MFM capacitor at 0 V (ferroelectric: tetragonal P4mm KNbO3 (001), both electrodes: V (001)), 16 cation planes thick, ending in NbO2 below and KO above, bcc V strained to fit the film, abrupt single-domain model, polarized away from the top interface, at the interface that the polarization points away from by r2SCAN+rVV10 (remark: not checked against measurements; the electrode is strained by up to 5.8%) => areal number density of film O to electrode V contacts 6.3 per nm², shortest contact distance between film O and electrode V atoms 1.75 Å, average contact length d_avg from oxygen in the film to vanadium in the electrode 1.75 Å, areal number density of film K to electrode V contacts 31.7 per nm², shortest contact distance between film K and electrode V atoms 2.76 Å, average contact length d_avg from potassium in the film to vanadium in the electrode 3.41 Å